We ran LDA on TiMoN2 (titanium molybdenum nitride) (#164) and found that its density of states within about 0.2 eV of the Fermi energy is 0.266 states/eV per atom and its Fermi velocity averaged over the Fermi surface is 3.712 10⁵ m/s.
When PdSe2 (Pa-3) is calculated with PBEsol, the density of states within about 0.4 eV of the Fermi energy is 0.575 states/eV per atom.